At the r2SCAN with HSE06 band edges level, Mo on Ti's site in tetragonal BaTiO3 (P4mm) (remark: further charges may be stable; By its imaginary polar vibration the perfect crystal would distort at 0 K, and these numbers are for the undistorted form) shows an unpaired-spin count for q = +2 of 0.00, an unpaired-spin count for q = +1 of 1 and an unpaired-spin count for q = -1 of 3.
According to r2SCAN with HSE06 band edges, Co on Mg's site in LaMg2NbN4 (Pmn21) has an unpaired-spin count for q = +2 of 5, an unpaired-spin count for q = +1 of 4, an unpaired-spin count for q = 0 of 3 and an unpaired-spin count for q = -1 of 2.
At the r2SCAN with HSE06 band edges level, Si substituting for N (Si(N)) in pyrite-type GeN2 (No. 205) shows an unpaired-spin count for q = +3 of 0.00, an unpaired-spin count for q = +2 of 1, an unpaired-spin count for q = +1 of 2, an unpaired-spin count for q = 0 of 1 and an unpaired-spin count for q = -1 of 0.00.
According to r2SCAN+rVV10 with HSE06 band edges, an Al vacancy (V(Al)) in ordered AgAlTe1.5Se0.5 (No. 5) (remark: further charges may be stable) has an unpaired-spin count for q = 0 of 1, an unpaired-spin count for q = -1 of 0.00, an unpaired-spin count for q = -2 of 1 and an unpaired-spin count for q = -3 of 0.00.
At the r2SCAN+rVV10 with HSE06 band edges level, W substituting for Ta (W(Ta)) in PdTa2S6 (No. 12) shows an unpaired-spin count for q = +1 of 0.00 and an unpaired-spin count for q = 0 of 1.
At the r2SCAN with HSE06 band edges level, Si vacancy in La2Ti2SiO9 (C2/m) shows an unpaired-spin count for q = -2 of 0.00 and an unpaired-spin count for q = -4 of 0.00.
At the r2SCAN with HSE06 band edges level, a Zr vacancy (V(Zr)) in Sr6CaZrB6O18 (No. 148) shows an unpaired-spin count for q = -3 of 1 and an unpaired-spin count for q = -4 of 0.00.
At the r2SCAN with HSE06 band edges level, B substituting for Si (B(Si)) in andalusite (Al2SiO5) shows an unpaired-spin count for q = +1 of 0.00, an unpaired-spin count for q = 0 of 1 and an unpaired-spin count for q = -1 of 0.00.
According to r2SCAN with HSE06 band edges, a Ge vacancy (V(Ge)) in ordered Sn0.25Ge0.75O2 (No. 71) (2b site (0, 0.5, 0.5)) (remark: further charges may be stable) has an unpaired-spin count for q = +2 of 0.00, an unpaired-spin count for q = +1 of 1, an unpaired-spin count for q = 0 of 0.00, an unpaired-spin count for q = -2 of 2, an unpaired-spin count for q = -3 of 1 and an unpaired-spin count for q = -4 of 0.00.
At the r2SCAN with HSE06 band edges level, Al substituting for Si (Al(Si)) in Ge2SiO6 (No. 15) (remark: further charges may be stable) shows an unpaired-spin count for q = 0 of 1 and an unpaired-spin count for q = -1 of 0.00.
At the r2SCAN with HSE06 band edges level, N substituting for O (N(O)) in NbAlBaO5 (No. 15) (at (0, 0.06, 0.25) on a 4e lattice site) shows an unpaired-spin count for q = +3 of 2, an unpaired-spin count for q = +2 of 1, an unpaired-spin count for q = +1 of 0.00 and an unpaired-spin count for q = -1 of 0.00.
According to r2SCAN+rVV10 with HSE06 band edges, a S antisite on the Hg site (S(Hg)) in ordered Hg0.5Cd0.5S (No. 33) has an unpaired-spin count for q = +2 of 0.00, an unpaired-spin count for q = +1 of 1, an unpaired-spin count for q = 0 of 0.00 and an unpaired-spin count for q = -2 of 0.00.